DFT results

| Formula | Case | Method | Remark | Result |
|---|---|---|---|---|
| Cl-covered Si(001)-2×1, strained by +3.0% in its plane | reaction GeH4(g) + Cl* → H* + GeH3Cl(g) (exchange with a surface group; the two bonds swap partners) at a surface Si atom, surface cell area 2.51 nm² | ωB97M-V//r2SCAN+rVV10 with a CCSD(T) cluster correction | not checked against measurements | reactant adsorption energy (negative if bound) -0.14 eV; E(separated products) − E(separated reactants) 0.26 eV; reaction energy from separated reactants to adsorbed products, before desorption -0.05 eV; energy of desorption of the gaseous product 0.30 eV |
| hydroxylated α-cristobalite SiO$_{2}$(101) with 4.9 single silanols per nm² | reaction O-H* + Mn(EtCp)2 → O-Mn(EtCp)* + EtCpH (first ligand exchange), surface cell area 1.63 nm² | HSE06-D3(BJ)//r2SCAN+rVV10 | not checked against measurements; the gas's spin state is unsure | reactant adsorption energy (negative if bound) -0.84 eV; E(separated products) − E(separated reactants) -0.38 eV; reaction energy ΔE, separated reactants → separated products, at the most favorable site found -0.92 eV; reaction energy from separated reactants to adsorbed products, before desorption -1.47 eV |